DFT results

We ran PBEsol on cubic FNa₃Te in Pm-3m (under an applied pressure of 4 GPa) (remark: without LO-TO splitting) and found that its top optical phonon is 310 cm⁻¹.
We ran PET-OMAD-S (machine-learned potential) on monoclinic Be₃SeTe₃Zn in Pm (+2% equibiaxial strain in (100)) (remark: without LO-TO splitting) and found that its top optical phonon is 505 cm⁻¹.
When orthorhombic W-Ag-Rh compound W₂AgRh in Pmm2 is calculated with HSE06 (remark: without LO-TO splitting), the top optical phonon is 226 cm⁻¹.
We ran PET-OMAD-S (machine-learned potential) on tetragonal LiNaO₄Te in I-4 (+2.4% strain along [110], no Poisson relaxation) (remark: without LO-TO splitting) and found that its top optical phonon is 770 cm⁻¹.
When monoclinic vanadium fluoride (VF₅) in Cc is calculated with r2SCAN+D3(BJ) (remark: without LO-TO splitting), the top optical phonon is 846 cm⁻¹.
When tetragonal Co-Ni-In compound CoNiIn₂ in P4/mmm is calculated with PET-OMat-S (machine-learned potential) (remark: without LO-TO splitting), the top optical phonon is 182 cm⁻¹.
When tetragonal STe₄Zn₅ in I-4m2 is calculated with PBEsol (remark: without LO-TO splitting), the top optical phonon is 264 cm⁻¹.
We ran MACE-MPA-0 (machine-learned potential) on Nb2GaC MAX phase in P63/mmc (+1.5% biaxial strain in the (0001) plane, other dimensions held) (remark: without LO-TO splitting) and found that its top optical phonon is 482 cm⁻¹.